Computed values

hexagonal VMgP2 in P6_3/mmc; PET-OMat-S (machine-learned potential); C44: 57.68 GPa; Γ-point frequency of the computational cell's topmost phonon branch: 369.0 cm-1; Voigt-Reuss-Hill Poisson ratio ν_VRH: 0.315; longitudinal acoustic velocity (polycrystalline average): 6.550 km s⁻¹; transverse elastic wave velocity in the polycrystal: 3.405 km s⁻¹; elastic Debye temperature θD: 449.1 K
trigonal Cu2Ni2PtCo in P3m1, 1 + 1 superlattice; EAM (force field); C44: 51.23 GPa
tetragonal Al2AsPS4Se4 in P-4, 2 + 2 superlattice; PET-MAD-S 1.6+D3(BJ) (machine-learned potential); C44: 9.84 GPa
trigonal AlLiS2 in P3m1; SevenNet-l3i5 (machine-learned potential); C44: 12.98 GPa
rhombohedral TlScS2 in R-3m; PET-OMat-S (machine-learned potential); C44: 26.96 GPa; Γ-point frequency of the computational cell's topmost phonon branch: 298.1 cm-1; Voigt-Reuss-Hill Poisson ratio ν_VRH: 0.265; longitudinal acoustic velocity (polycrystalline average): 4.030 km s⁻¹; transverse elastic wave velocity in the polycrystal: 2.280 km s⁻¹; elastic Debye temperature θD: 263.2 K
trigonal NiCuRu4 in P-3m1, 1 + 1 superlattice; PET-OMat-S (machine-learned potential); C44: 89.68 GPa; Voigt-Reuss-Hill Poisson ratio ν_VRH: 0.291; longitudinal acoustic velocity (polycrystalline average): 5.838 km s⁻¹; transverse elastic wave velocity in the polycrystal: 3.171 km s⁻¹; elastic Debye temperature θD: 445.5 K
tetragonal Pt2PdFe in P4/mmm; MACE-MPA-0 (machine-learned potential); C44: 114.3 GPa; Γ-point frequency of the computational cell's topmost phonon branch: 206.4 cm-1; Voigt-Reuss-Hill Poisson ratio ν_VRH: 0.315; longitudinal acoustic velocity (polycrystalline average): 4.718 km s⁻¹; transverse elastic wave velocity in the polycrystal: 2.450 km s⁻¹; elastic Debye temperature θD: 331.8 K
tetragonal CrW2NbAsP in P4mm, 1 + 1 superlattice; PET-OMat-S (machine-learned potential); C44: 91.19 GPa; Γ-point frequency of the computational cell's topmost phonon branch: 318.6 cm-1